Within r2SCAN+rVV10, the reaction O-H* + O-Zr(OH)3* → (O)2Zr(OH)2* + H2O (condensation; following O-H* + ZrCl4 → O-ZrCl3* + HCl and then O-ZrCl3* + H2O → O-ZrCl2(OH)* + HCl and then O-ZrCl2(OH)* + H2O → O-ZrCl(OH)2* + HCl and then O-ZrCl(OH)2* + H2O → O-Zr(OH)3* + HCl; the grafted Zr is bonded to one O and two OH of the surface) on (0001) surface of α-Al$_2$O$_3$, hydroxylated with 15.3 bridging OH per nm² (1.37 nm² cell) (remark: charges from the smooth valence density) is found to have a Bader charge on the reacting H atom in the transition state of 0.63 e and a Bader charge on the reacting Zr atom in the transition state of 2.67 e.